Computed values

We ran RPBE on r2SCAN geometries on Ag interstitial in a-TaC (initially placed in the largest voids and relaxed, averaged over sites) (remark: the same calculation in r2SCAN missed its lab check; a learned potential made the glass; other atoms move most in some hops; an estimate, as the glass settled further at some sites; the glass settled further at some sites; some hops don't start from their lowest state; single hops understate the barrier to diffusion) and found that its solution energy at the easiest hop's saddle (against bulk Ag) is 2.65 eV.

We ran RPBE at r2SCAN's lattice on the nitrogen–calcium complex (N_O–Ca_Y) in cubic yttrium(III) oxide in Ia-3 (C1-symmetric defect with net charge +1) and found that its bond length N-O (at the defect) is 1.405 Å.

When HCOOH* → HCO* + OH* on Rh(111) precovered with 9.9 F atoms/nm² (supercell area of 1.01 nm²) is calculated with RPBE//rev-vdW-DF2 (remark: the layer rearranges into a higher form than its reference, and a lower one may exist), the activation barrier from the adsorbed reactant is 2.38 eV, the reverse activation barrier from the separately adsorbed products is 0.78 eV and the energy of the transition state relative to the gas-phase reactant is 1.81 eV.

When the tantalum–germanium complex (Ta_Zr–Ge_Zr) in monoclinic zirconium oxide in P21/c (charge 0, spin 1/2, about C1 symmetry, nucleus: Ta with 7 O at 1.96 to 2.25 Å, part of the defect, 3.89 Å from the atom with the most spin) is calculated with DD-PBE0 on HSE06 geometries (remark: transition-metal guests' couplings missed their lab check; this charge is never the stable one; the PAW potential made test molecules' isotropic parts too large; the isotropic part lacks core polarization), the isotropic ¹⁸¹Ta hyperfine coupling a is -11.9 MHz.

When cubic platinum dialuminide in Fm-3m (fluorite structure, equibiaxial tensile strain in the (111) plane, relaxed along the plane normal) is calculated with DFT (r2SCAN), the distance between the Al-Al neighbours that the load stretches most (at 0% biaxial strain) is 2.949 Å, the distance between the Al-Al neighbours that the load stretches most (at 0.8% biaxial strain) is 2.976 Å, the distance between the Al-Al neighbours that the load stretches most (at 2% biaxial strain) is 3.017 Å, the distance between the Al-Al neighbours that the load stretches most (at 4% biaxial strain) is 3.083 Å and the distance between the Al-Al neighbours that the load stretches most (at 6% biaxial strain) is 3.146 Å.

We ran LC-ωPBE-D3(BJ)/SMD//B3LYP-D4 on the oxidation of the Ge–Si bond in Ge(SiH3)2(OH)-SiH3 (a cluster model of SiGe) by aqueous H2O2 in the presence of HCl (+3 explicit H2O, [etchant] = 1 mol/L, preassociated, alternative to the lowest path, stepwise oxidation) (remark: this method missed its lab check; ωB97M-V's barriers for Ge and SiGe are far above those from measured etch rates) and found that its Gibbs energy barrier at 25 °C (largest rise from the reactants or any minimum reached first) is 114.2 kJ/mol.

We ran PBEsol ΔSCF on r2SCAN+rVV10 geometries on a surface Hf atom (bonded to 4 O, 2 F and H, and to C of the adsorbate; 1.0 Å below the adsorbate-free surface's top heavy atom) beside intact adsorbed ZnEt2 on fluorine-terminated m-HfO2(001) with a bridging F density of 7.6 nm⁻² (coverage = 0.95/nm2) (remark: its lab check passed, but had no case like this; one of several forms of this termination; the surface is metastable, as it has a lower form; its calibration, in a metal, may not carry over; less sure for a transition metal in a compound) and found that its core-level Hf 4f7/2 binding energy (from the vacuum level of the adsorbate-free surface, calibrated to one measured line) is 22.31 eV.

We ran a mean-field microkinetic model on rev-vdW-DF2 (worse than guessing on published processes) on thermal ALD of Ir on Ir(100) from Ir(acac)3, then O2, then H2 (doses: 10 Pa for 2 s then 100 Pa for 10 s then 100 Pa for 10 s, with 5 s purges, acac: acetylacetonate) (remark: this model missed its lab check; the model has no sink for the precursor's carbon, so any that stays limits growth; saturation is unsure, as dense layers rebuild the surface; self-limited growth) and found that its net Ir growth per cycle (100 °C) is 0.81 atoms/nm², its net Ir growth per cycle (200 °C) is 0.77 atoms/nm² and its net Ir growth per cycle (300 °C) is 0.59 atoms/nm².

When a C atom (in C4H10O3P; bonded to 3 H and C) of reacted BuPO3H2 (split into C4H10O3P (on Ti) and H (on Ti)) on pristine TiN(100) (coverage = 0.56/nm2) is calculated with PBEsol ΔSCF on r2SCAN+rVV10 geometries (remark: its lab check passed, but had no case like this; other products may be lower; the hole is probably overscreened in this small cell; a charge-transfer final state, so the main line may lie higher), the core-level C 1s binding energy (from the Fermi level, calibrated to one measured line) is 286.18 eV.

We ran rev-vdW-DF2 on the band of the C-H stretch of CH3 bonded to N (the higher in wavenumber of 2 such; 2 modes per cell) at the reacting site after the step SiMe3(NMe2) → SiMe3* + NMe2* on bare W(110) (1.1 nm² cell) (remark: not checked against measurements; the product may have lower forms) and found that its infrared intensity (per cell, field normal to the surface) is 43 km/mol.

We ran harmonic transition-state theory on rev-vdW-DF2 on the reaction HMe-amd* → Me-amd* + H* on Al-terminated Ni2Al3(10-11) (HMe-amd: N,N'-dimethylacetamidine, Me-amd: N,N'-dimethylacetamidinate) (remark: this method missed its lab check on barriers) and found that its log10 of the forward rate constant in s⁻¹ (200 °C) is 4.3, its log10 of the forward rate constant in s⁻¹ (300 °C) is 6.1, its log10 of the forward rate constant in s⁻¹ (400 °C) is 7.3, its log10 of the backward rate constant in s⁻¹ (300 °C, per site at unit coverages) is -1.3 and its log10 of the reaction probability per collision from the gas (300 °C) is 0.0.

We ran ωB97M-V/SMD//B3LYP-D4 with 12 explicit outer waters and a learned potential's vibrations on the aqueous conversion of [Hf(C4H3O5)(OH)(H2O)3] (capped octahedral, singlet, ligand bound by 1 alcohol O and 2 carboxyl O) to [Hf(C4H4O5)(OH)2(H2O)2] (pentagonal bipyramidal, singlet, ligand bound by 1 alcohol OH and 2 carboxyl O, protonated at coordinated alcohol O) (balanced by liquid water; ligand, in any protonation state: L-malate) (remark: not checked against measurements; unsure by about 10 kJ/mol) and found that its standard Gibbs energy change at 25 °C is 17.0 kJ/mol.